Calculations on WC-type niobium nitride with MACE-MPA-0 (machine-learned potential) yield an energy relative to the P63/mmc (form 1) phase of -89.58 meV/atom.